| formula | case | functional | energy of mixing from TaSnS4 and TaSnSe4 as such sheets [meV/atom] |
|---|---|---|---|
| Ta2Sn2Se7S | sheet | PET-MAD-S 1.6 (machine-learned potential) | -2.024 |